1. BeBrCl (space group Cmc2₁, No. 36): r2SCAN+rVV10 calculated band gap 6.23 eV